According to HSE06-D3(BJ)//r²SCAN+rVV10 with a ωB97M-V cluster correction, the reaction O-GaMe2* + AcOH → O-GaMe(OAc)* + CH4 (co-reactant's ligand exchange; following O-H* + GaMe3 → O-GaMe2* + CH4; the grafted Ga is bonded to one O and one OH of the surface) on α-cristobalite SiO2(101) with 4.9 single silanols per nm² (1.63 nm² cell) (remark: not checked against measurements) has an E(separated products) − E(separated reactants) of -1.33 eV and a pre-desorption reaction energy E_rxn (vs. separated reactants) of -1.15 eV.

At the optB88-vdW//rev-vdW-DF2 level, MeCp* → cyclo[C(CH2)CHCHCHCH]* + H* over Rh(100) (remark: not checked against measurements) shows an energy of reaction with all species adsorbed separately of -0.29 eV.

According to rev-vdW-DF2, the reaction Ru(cyclo[CH2CHCHCHCHCH])* → Ru* + cyclo[CH2CHCHCHCHCH]* on Ru(0001) precovered with 3.9 CO per nm² (A = 1.02 nm²) (remark: this method puts whole depositions too far uphill) has an energy of reaction with all species adsorbed separately of -0.46 eV.

According to optB88-vdW//rev-vdW-DF2, the surface step CCHCHCC* → CHCHC* + C2* on Al-terminated ZrAl3(110) with the D0₂₃ structure (remark: not checked against measurements) has an energy of reaction with all species adsorbed separately of 0.47 eV.

At the r²SCAN+rVV10 level, the reaction O-H* + O-TiCl3* → (O)2TiCl2* + HCl (later ligand exchange; following O-H* + TiCl4 → O-TiCl3* + HCl; the grafted Ti is bonded to one O and two OH of the surface) on hydroxylated α-Al2O3(0001), with 15.3 bridging OH per nm² (1.37 nm² cell) (remark: not checked against measurements) shows a reaction energy to separated products at the most favorable site found of 1.14 eV.

At the rev-vdW-DF2//r²SCAN+rVV10 level, the etch step *OH + *OH → *O + H2O(g) (H2O forming from OH and a neighbouring OH; once the site has reacted with 2 HCl) on bare monoclinic ZrO2(-111) (1.33 nm² cell) (remark: not checked against measurements; the initial surface may have a lower form) shows a reaction energy to the separated products of 2.58 eV and a ΔE_rxn before desorption of the products of 0.74 eV.

According to RPBE//rev-vdW-DF2, the I-transfer step SiIN(C(CH3)(NCH(CH3)2))(CH(CH3)2)* → SiN(C(CH3)(NCH(CH3)2))(CH(CH3)2)* + I* on the Ni/Si-terminated NiSi(010) surface (axes b < a < c) (remark: not checked against measurements; the surface itself rearranges; may include a sideways shift of the top layer, which this method favours) has an energy of reaction with all species adsorbed separately of -0.97 eV.

According to RPBE//rev-vdW-DF2, cleavage of iodine from surface-bound CH3I, with CH3 and I both staying adsorbed, on Ni2Al3(10-11) terminated by aluminum (remark: not checked against measurements) has an energy of reaction with all species adsorbed separately of -2.33 eV.